Computed values

compound & symmetry & case & functional & remark & result \\
\hline
initially clean Ni(111) after adsorption of 14.4 Cl atoms per nm² & - & removal of one surface atom as Ni(g), 0.62 nm² surface cell & rev-vdW-DF2//r2SCAN+rVV10 & not checked against measurements; a rebuilt layer, which a real surface needn't reach; an upper bound; its electronic state is in doubt & removal energy at the easiest site found, with any ligands taken from the surface 5.15 eV \\
amorphous InGaZnO_x (In/Ga/Zn molar ratio 1/2/1) & - & O atom (bonded to 2 Ga and 1 Zn; 2.77 Å from the defect) at interstitial H (charge -1; as H on metal; nearest metals Zn at 1.7 Å, Ga at 1.9 Å, Ga at 2.5 Å, Ga at 2.8 Å and Zn at 3.1 Å) & LAK on r2SCAN geometries & such values missed their lab check; a learned potential made the glass; usually not the lowest form at this charge; includes a lasting rearrangement of the glass & ¹⁷O quadrupole coupling constant (C_Q) 4.76 MHz \\
fluorinated alpha-Al$_{2}$O$_{3}$(0001), 10.2 F/nm² & - & rebuilt surface structure, A$_{cell}$ = 1.37 nm² & r2SCAN+rVV10 & the starting site has a lower form; the surface has many rebuilt forms, and lower ones may exist & E$_{VBM}$ − E$_{vac}$ of the slab -9.35 eV; conduction band minimum of the slab relative to vacuum -3.22 eV \\
AlB2-type ScB$_{2}$ & - & (10$\bar{1}$1) single crystal, in-plane transport perpendicular to [$\bar{1}$2$\bar{1}$0], fully diffuse surface scattering (p = 0) & r2SCAN + a Boltzmann size-effect model & not checked against measurements; its bulk resistivity comes from a calculation that missed its lab check & square-wire resistivity at 295 K and 5 nm linewidth 31.5 uOhm cm; square-wire resistivity at 295 K and 10 nm linewidth 19.9 uOhm cm; square-wire resistivity at 295 K and 20 nm linewidth 14.1 uOhm cm \\
γ-Nb4N3 & I4/mmm & r2SCAN structure & LAK + Boltzmann transport with a constant mean free path & not checked against measurements & orbital magnetoresistance with the field perpendicular to the current (three-axis average, field × mean free path = 100 T nm) 0.80 %; orbital magnetoresistance with the field perpendicular to the current (three-axis average, field × mean free path = 1000 T nm) 25 %; longitudinal orbital MR (three-axis average, field × mean free path = 100 T nm) 0.22 %; longitudinal orbital MR (three-axis average, field × mean free path = 1000 T nm) 5.1 % \\
bcc molybdenum (110) junction with a 11-atomic-plane N-terminated rock-salt TiN(111) liner & - & bottom-up layer order, 10:9:10 surface-cell ratio, up to 0.9% applied strain, close-packed rows parallel & DFT (r2SCAN) & an idealized interface & interplanar separation across the lower Mo/TiN interface 1.24 Å; shortest Mo-N contact at the bottom TiN-on-Mo interface 2.07 Å; shortest Mo-Ti contact at the bottom TiN-on-Mo interface 2.91 Å \\
InP & F-43m & in hydrostatic tension & DFT (r2SCAN) & - & σ$_{hyd}$ (tensile, mean linear strain 12%) 10.3 GPa; σ$_{hyd}$ (tensile, mean linear strain 14%) 10.4 GPa; σ$_{hyd}$ (tensile, mean linear strain 16%) 10.4 GPa; σ$_{hyd}$ (tensile, mean linear strain 18%) 10.1 GPa \\
non-crystalline SiO$_{2}$ bearing 4.1 fluorine atoms per nm² & - & etch step (*O)2SiF2 + HCl(g) → (*O)SiClF2 + *OH (HCl breaking the Si-O back bond), cleavage of the 1.61 Å bond of the Si initially coordinated by F at 1.56 and 1.58 Å and O at 1.60 and 1.61 Å, cell area 1.45 nm² & RPBE//r2SCAN+rVV10 & r2SCAN+rVV10 missed its lab check on barriers; one patch of a glass that a learned potential made; one site of one small amorphous model; the surface is metastable, as it has a lower form & barrier height ΔE‡ above the adsorbed pre-reaction complex 1.61 eV; transition state energy E$_{TS}$ referenced to the free reactants 1.71 eV; reverse activation energy 1.16 eV; overall barrier height (largest energy of any state relative to any preceding state) 1.71 eV \\